Relaxed structures from a DFT study of the P vacancy at the P core of the Lomer edge dislocation in InP (F-43m)

They can include metastable forms and reference structures, such as a clean host or a free molecule. Learned potentials proposed many of the starting structures, and made any amorphous part.

The defect in the dipole's cell (In280P279, net moment 1 μB), relaxed in r2SCAN:
559
Lattice="20.6708 -20.9767 -2.0937 20.6722 20.9767 2.0832 0 0 16.707" pbc="T T T"
In 20.64 -18.749 -0.004
P 22.82 -17.258 -0.006
P 18.638 -17.207 -0.003
In 21.257 -12.771 -0.006
In 25.393 -12.798 -0.007
In 17.205 -12.635 -0.004
In 13.104 -12.491 -0.01
P 23.343 -11.257 -0.007
P 27.552 -11.341 -0.007
P 19.281 -11.194 -0.005
P 11.022 -11.098 -0.005
P 15.199 -11.128 -0.007
In 8.95 -6.911 -0.004
In 13.093 -6.911 -0.006
In 17.18 -6.839 -0.005
In 21.201 -6.733 -0.006
In 25.362 -6.722 -0.006
In 29.585 -6.637 -0.006
In 33.801 -6.638 -0.006
P 11.021 -5.53 -0.005
P 6.933 -5.429 -0.004
P 15.111 -5.429 -0.005
P 19.119 -5.232 -0.005
P 23.238 -5.216 -0.006
P 27.42 -5.157 -0.003
P 35.966 -5.158 -0.004
P 31.693 -5.042 -0.005
In 9.652 -1.219 -0.004
In 12.392 -1.219 -0.004
In 1.563 -0.759 0.002
In 5.721 -0.841 -0.002
In 16.323 -0.841 -0.004
In 20.482 -0.759 -0.004
In 24.699 -0.716 -0.003
In 38.691 -0.716 -0.004
In 29 -0.575 0.017
In 34.386 -0.558 0.019
In 30.214 3.159 2.02
P 20.222 -20.203 2.086
In 23.116 -15.782 2.08
In 18.993 -15.746 2.081
P 25.275 -14.308 2.081
P 21.102 -14.249 2.081
P 17.132 -14.059 2.091
In 23.363 -9.752 2.081
In 27.549 -9.788 2.081
In 11.023 -9.687 2.075
In 15.201 -9.712 2.078
In 19.294 -9.748 2.084
P 8.924 -8.32 2.082
P 13.121 -8.319 2.081
P 17.255 -8.267 2.082
P 21.312 -8.213 2.082
P 25.452 -8.246 2.081
P 29.622 -8.196 2.081
In 11.022 -4.121 2.084
In 7.064 -4.011 2.085
In 14.98 -4.012 2.084
In 18.897 -3.764 2.082
In 23.021 -3.728 2.081
In 27.276 -3.634 2.081
In 36.112 -3.636 2.08
In 31.693 -3.485 2.081
P 9.072 -2.571 2.084
P 12.972 -2.572 2.085
P 5.254 -2.275 2.086
P 16.79 -2.276 2.083
P 20.881 -2.218 2.082
P 25.053 -2.193 2.081
P 38.335 -2.193 2.08
P 29.376 -2.079 2.084
P 34.012 -2.08 2.078
In 8.495 2.013 2.086
In 13.55 2.013 2.084
In 4.184 2.189 2.087
In 17.861 2.188 2.083
In 22.078 2.228 2.082
In 26.245 2.278 2.079
In 37.148 2.278 2.083
P 11.022 3.213 2.085
P 6.443 3.615 2.086
P 15.602 3.614 2.084
P 19.896 3.718 2.083
P 24.081 3.768 2.08
P 27.928 4.151 2.075
P 35.465 4.151 2.085
In 8.943 8.017 2.086
In 13.102 8.016 2.085
In 17.323 8.178 2.084
In 21.459 8.206 2.082
In 25.51 8.342 2.08
In 29.61 8.487 2.08
P 11.022 9.614 2.086
P 15.164 9.635 2.085
P 19.373 9.719 2.084
P 23.435 9.783 2.081
P 27.515 9.85 2.082
In 25.536 14.139 2.08
In 21.514 14.244 2.083
In 17.355 14.255 2.086
P 23.597 15.745 2.082
P 19.478 15.761 2.085
In 33.198 3.125 2.169
In 31.741 5.473 3.994
In 13.081 -12.516 4.128
P 15.187 -11.147 4.148
In 29.002 -0.563 4.146
P 30.576 1.506 4.081
P 32.802 1.463 4.148
P 29.726 6.999 4.101
P 33.71 7.035 4.121
In 20.703 -18.759 4.175
P 22.859 -17.255 4.171
P 18.729 -17.204 4.175
In 21.258 -12.771 4.17
In 25.394 -12.798 4.169
In 17.208 -12.635 4.183
P 23.344 -11.257 4.169
P 27.553 -11.341 4.168
P 19.282 -11.193 4.174
P 11.023 -11.101 4.158
In 8.953 -6.914 4.17
In 13.092 -6.914 4.17
In 17.182 -6.839 4.169
In 21.202 -6.733 4.17
In 25.362 -6.721 4.168
In 29.586 -6.637 4.168
In 33.802 -6.638 4.168
P 11.022 -5.531 4.172
P 6.935 -5.432 4.172
P 15.11 -5.432 4.172
P 19.12 -5.232 4.17
P 23.239 -5.216 4.169
P 27.421 -5.157 4.165
P 35.967 -5.158 4.165
P 31.694 -5.042 4.167
In 9.653 -1.221 4.174
In 12.392 -1.222 4.175
In 1.563 -0.761 4.175
In 5.721 -0.842 4.174
In 16.323 -0.842 4.172
In 20.48 -0.761 4.17
In 24.697 -0.716 4.164
In 38.689 -0.717 4.164
In 34.393 -0.588 4.151
P 7.934 0.62 4.175
P 14.11 0.62 4.174
P 3.748 0.741 4.177
P 18.295 0.74 4.173
P 22.492 0.773 4.173
P 26.713 0.846 4.175
P 36.671 0.844 4.177
In 11.023 4.809 4.172
In 6.65 5.108 4.173
In 15.397 5.108 4.171
In 19.605 5.195 4.168
In 23.734 5.232 4.165
In 27.702 5.543 4.178
In 35.71 5.548 4.185
P 8.918 6.449 4.173
P 13.128 6.448 4.173
P 17.445 6.668 4.171
P 21.622 6.726 4.168
P 25.602 6.913 4.171
In 11.023 11.178 4.174
In 15.168 11.188 4.173
In 19.354 11.224 4.171
In 23.422 11.229 4.17
In 27.514 11.266 4.165
P 17.265 12.73 4.173
P 25.46 12.711 4.167
P 13.094 12.781 4.174
P 21.404 12.764 4.171
In 19.695 17.249 4.172
In 23.82 17.213 4.17
P 21.835 18.759 4.171
In 15.197 -9.723 6.236
In 27.277 -3.631 6.244
In 36.115 -3.639 6.249
P 29.377 -2.069 6.231
P 34.014 -2.081 6.239
In 29.92 2.762 6.249
In 29.65 8.44 6.189
P 27.544 9.817 6.223
P 20.234 -20.207 6.261
In 23.125 -15.779 6.259
In 19.006 -15.736 6.262
P 25.281 -14.304 6.259
P 21.113 -14.243 6.261
P 17.119 -14.077 6.265
In 23.364 -9.751 6.257
In 27.549 -9.788 6.256
In 11.021 -9.702 6.253
In 19.295 -9.747 6.262
P 8.926 -8.329 6.254
P 13.117 -8.33 6.254
P 17.251 -8.274 6.251
P 21.313 -8.212 6.259
P 25.452 -8.245 6.255
P 29.622 -8.195 6.256
In 11.022 -4.127 6.263
In 7.065 -4.016 6.261
In 14.98 -4.016 6.261
In 18.894 -3.77 6.261
In 23.021 -3.727 6.256
In 31.693 -3.483 6.252
P 9.073 -2.575 6.261
P 12.972 -2.576 6.262
P 5.256 -2.278 6.263
P 16.789 -2.278 6.26
P 20.877 -2.221 6.258
P 25.051 -2.191 6.252
P 38.337 -2.193 6.252
In 8.504 2.013 6.263
In 13.541 2.013 6.261
In 4.211 2.186 6.265
In 17.834 2.187 6.26
In 22.013 2.219 6.26
In 26.108 2.266 6.262
In 37.28 2.265 6.264
In 33.47 2.758 6.29
P 11.023 3.215 6.262
P 6.459 3.617 6.263
P 15.587 3.617 6.261
P 19.857 3.722 6.26
P 23.987 3.773 6.26
P 27.814 4.084 6.253
P 35.575 4.083 6.256
P 31.697 4.47 6.284
In 8.944 8.017 6.262
In 13.103 8.017 6.261
In 17.325 8.179 6.259
In 21.463 8.205 6.256
In 25.515 8.339 6.262
P 11.023 9.614 6.262
P 15.165 9.636 6.261
P 19.376 9.718 6.258
P 23.44 9.781 6.258
In 25.535 14.14 6.254
In 21.515 14.244 6.259
In 17.355 14.254 6.26
P 23.596 15.746 6.257
P 19.478 15.761 6.26
In 20.706 -18.759 8.349
P 22.862 -17.254 8.348
P 18.732 -17.205 8.349
In 21.265 -12.765 8.349
In 25.398 -12.795 8.347
P 23.35 -11.252 8.348
P 27.555 -11.337 8.347
P 19.284 -11.196 8.35
P 11.022 -11.097 8.348
P 15.233 -11.094 8.35
In 8.951 -6.927 8.348
In 13.093 -6.927 8.347
In 21.2 -6.732 8.347
In 25.361 -6.72 8.342
In 29.583 -6.637 8.343
In 33.803 -6.638 8.343
P 11.022 -5.544 8.348
P 6.937 -5.439 8.348
P 15.107 -5.439 8.348
P 19.108 -5.245 8.348
P 23.237 -5.215 8.345
P 27.42 -5.154 8.335
P 35.969 -5.158 8.339
P 31.693 -5.043 8.339
In 9.653 -1.222 8.349
In 12.392 -1.222 8.349
In 16.318 -0.844 8.348
In 20.473 -0.766 8.347
In 24.687 -0.726 8.345
In 38.701 -0.727 8.344
In 28.969 -0.643 8.346
In 34.42 -0.647 8.348
P 14.108 0.621 8.349
P 18.289 0.74 8.348
P 22.482 0.77 8.347
P 26.702 0.835 8.345
P 36.686 0.835 8.347
P 30.576 1.375 8.338
In 15.391 5.11 8.349
In 19.591 5.198 8.348
In 23.712 5.24 8.348
In 27.697 5.508 8.344
In 35.693 5.508 8.347
P 17.435 6.672 8.349
P 21.604 6.733 8.348
P 25.599 6.899 8.346
P 29.59 7.137 8.336
P 33.801 7.138 8.346
In 11.023 11.179 8.35
In 15.168 11.189 8.349
In 19.355 11.224 8.346
In 23.423 11.228 8.345
In 27.525 11.245 8.31
P 17.265 12.731 8.347
P 25.47 12.698 8.33
P 13.095 12.782 8.349
P 21.405 12.764 8.347
In 19.697 17.249 8.347
In 23.822 17.209 8.348
P 21.838 18.757 8.347
In 17.209 -12.642 8.351
In 13.135 -12.441 8.352
In 17.169 -6.859 8.35
In 1.571 -0.766 8.353
In 5.726 -0.845 8.351
P 7.936 0.621 8.351
P 3.755 0.74 8.353
P 32.81 1.37 8.365
In 11.023 4.811 8.35
In 6.654 5.11 8.351
In 31.696 5.838 8.361
P 8.921 6.452 8.351
P 13.125 6.451 8.35
P 20.234 -20.207 10.436
In 23.125 -15.778 10.436
In 19.004 -15.736 10.436
P 25.281 -14.304 10.435
P 21.112 -14.243 10.436
P 17.118 -14.076 10.438
In 27.548 -9.785 10.436
In 11.023 -9.699 10.441
In 19.294 -9.748 10.438
In 23.364 -9.748 10.437
P 8.925 -8.329 10.442
P 13.118 -8.327 10.442
P 17.247 -8.277 10.45
P 21.311 -8.211 10.437
P 25.453 -8.239 10.435
P 29.621 -8.191 10.435
In 11.022 -4.129 10.434
In 7.065 -4.018 10.435
In 14.978 -4.018 10.436
In 18.89 -3.772 10.433
In 23.015 -3.731 10.435
In 27.261 -3.655 10.434
In 36.127 -3.656 10.436
In 31.694 -3.504 10.435
P 9.072 -2.577 10.435
P 12.971 -2.577 10.436
P 5.257 -2.28 10.438
P 16.786 -2.279 10.436
P 20.873 -2.224 10.434
P 25.046 -2.198 10.434
P 38.342 -2.199 10.434
P 29.363 -2.112 10.434
P 34.025 -2.112 10.438
In 8.505 2.012 10.439
In 13.539 2.012 10.437
In 4.214 2.186 10.441
In 17.831 2.186 10.436
In 22.009 2.218 10.435
In 26.102 2.256 10.433
In 37.286 2.256 10.435
In 29.913 2.756 10.426
P 11.022 3.215 10.439
P 6.46 3.617 10.44
P 15.584 3.617 10.437
P 19.853 3.722 10.436
P 23.984 3.771 10.435
P 27.81 4.075 10.433
P 35.578 4.075 10.436
P 31.694 4.461 10.43
In 8.945 8.019 10.44
In 13.1 8.019 10.439
In 17.318 8.182 10.438
In 21.451 8.212 10.436
In 25.506 8.335 10.432
In 29.581 8.536 10.425
P 11.023 9.618 10.44
P 15.161 9.64 10.439
P 19.366 9.725 10.438
P 23.432 9.781 10.434
P 27.482 9.882 10.429
In 25.546 14.119 10.427
In 21.516 14.244 10.434
In 17.357 14.254 10.435
P 23.608 15.733 10.432
P 19.48 15.761 10.435
In 15.193 -9.729 10.467
In 33.474 2.756 10.45
In 20.703 -18.758 12.523
P 22.859 -17.255 12.524
P 18.729 -17.204 12.524
In 21.254 -12.77 12.527
In 25.392 -12.797 12.525
In 17.201 -12.637 12.522
P 23.341 -11.255 12.525
P 27.551 -11.339 12.524
P 19.276 -11.195 12.525
P 11.021 -11.097 12.536
In 8.952 -6.915 12.527
In 13.091 -6.914 12.527
In 17.181 -6.838 12.529
In 21.201 -6.732 12.526
In 25.361 -6.72 12.528
In 29.584 -6.636 12.527
In 33.803 -6.636 12.527
P 11.021 -5.532 12.526
P 6.934 -5.432 12.527
P 15.109 -5.432 12.527
P 19.119 -5.231 12.527
P 23.238 -5.215 12.526
P 27.42 -5.155 12.532
P 35.966 -5.153 12.536
P 31.694 -5.042 12.532
In 9.652 -1.224 12.523
In 12.391 -1.224 12.524
In 1.571 -0.767 12.528
In 5.725 -0.845 12.527
In 16.318 -0.845 12.524
In 20.473 -0.767 12.523
In 24.687 -0.727 12.524
In 38.701 -0.726 12.523
In 28.969 -0.644 12.524
In 34.417 -0.641 12.525
P 7.936 0.62 12.526
P 14.107 0.62 12.525
P 3.755 0.739 12.528
P 18.289 0.739 12.523
P 22.481 0.769 12.522
P 26.702 0.835 12.521
P 36.686 0.836 12.523
P 30.577 1.374 12.513
P 32.811 1.379 12.54
In 11.022 4.811 12.527
In 6.654 5.11 12.528
In 15.39 5.11 12.526
In 19.59 5.198 12.525
In 23.71 5.24 12.522
In 27.694 5.509 12.521
In 35.691 5.51 12.522
In 31.692 5.84 12.497
P 8.92 6.452 12.528
P 13.124 6.451 12.527
P 17.434 6.672 12.526
P 21.602 6.733 12.523
P 25.596 6.9 12.518
P 29.585 7.139 12.514
P 33.798 7.138 12.524
In 11.022 11.182 12.529
In 15.167 11.192 12.528
In 19.35 11.228 12.527
In 23.419 11.231 12.52
In 27.516 11.258 12.54
P 17.262 12.737 12.529
P 25.462 12.707 12.528
P 13.094 12.786 12.529
P 21.401 12.767 12.524
In 19.702 17.245 12.526
In 23.826 17.204 12.52
P 21.843 18.752 12.523
In 13.068 -12.531 12.586
P 15.174 -11.156 12.555
P 20.222 -20.202 14.612
In 23.111 -15.781 14.615
In 18.982 -15.744 14.618
P 25.271 -14.308 14.613
P 21.094 -14.25 14.615
P 17.112 -14.064 14.613
In 23.362 -9.752 14.613
In 27.548 -9.788 14.612
In 11.02 -9.688 14.621
In 15.201 -9.711 14.617
In 19.293 -9.748 14.614
P 8.922 -8.32 14.616
P 13.119 -8.32 14.615
P 17.255 -8.267 14.615
P 21.312 -8.213 14.613
P 25.451 -8.245 14.614
P 29.621 -8.195 14.613
In 11.021 -4.122 14.614
In 7.064 -4.012 14.614
In 14.98 -4.011 14.614
In 18.896 -3.763 14.615
In 23.021 -3.727 14.614
In 27.275 -3.634 14.623
In 36.109 -3.629 14.626
In 31.694 -3.48 14.619
P 9.071 -2.571 14.614
P 12.972 -2.572 14.615
P 5.254 -2.275 14.617
P 16.79 -2.275 14.614
P 20.88 -2.217 14.615
P 25.051 -2.192 14.616
P 38.335 -2.191 14.616
P 29.376 -2.073 14.636
P 34.009 -2.065 14.642
In 8.504 2.012 14.615
In 13.54 2.012 14.613
In 4.211 2.186 14.616
In 17.833 2.186 14.612
In 22.013 2.218 14.609
In 26.109 2.266 14.604
In 37.28 2.267 14.605
In 29.92 2.765 14.589
In 33.467 2.772 14.626
P 11.022 3.214 14.615
P 6.458 3.616 14.616
P 15.586 3.616 14.614
P 19.856 3.722 14.612
P 23.986 3.772 14.609
P 27.812 4.086 14.613
P 35.576 4.087 14.614
P 31.69 4.479 14.577
In 8.942 8.018 14.617
In 13.101 8.018 14.616
In 17.321 8.18 14.615
In 21.457 8.207 14.614
In 25.506 8.343 14.6
In 29.629 8.472 14.642
P 11.022 9.616 14.616
P 15.162 9.638 14.616
P 19.371 9.721 14.615
P 23.432 9.785 14.608
P 27.523 9.837 14.628
In 25.534 14.139 14.613
In 21.514 14.244 14.614
In 17.354 14.257 14.621
P 23.596 15.746 14.614
P 19.478 15.762 14.617
P 7.933 0.622 16.704
P 14.111 0.622 16.702
P 3.748 0.741 16.705
P 18.296 0.741 16.7
P 22.495 0.774 16.698
P 26.717 0.844 16.691
P 36.676 0.847 16.694
P 30.584 1.487 16.746
In 11.021 4.81 16.705
In 6.647 5.108 16.706
In 15.395 5.107 16.704
In 19.599 5.194 16.704
In 23.722 5.231 16.703
In 35.681 5.547 16.687
In 27.678 5.552 16.684
P 8.917 6.449 16.705
P 13.126 6.449 16.704
P 17.44 6.668 16.703
P 21.613 6.727 16.702
P 25.581 6.919 16.692
P 29.669 7.051 16.732
In 11.022 11.179 16.705
In 15.167 11.188 16.705
In 19.353 11.224 16.703
In 23.422 11.229 16.699
In 27.514 11.264 16.703
P 17.264 12.731 16.706
P 25.46 12.71 16.7
P 13.094 12.782 16.707
P 21.403 12.764 16.702
In 19.695 17.25 16.705
In 23.819 17.213 16.702
P 21.835 18.76 16.704
P 32.813 1.516 16.799
P 33.661 7.006 16.755
In 31.638 5.491 16.862
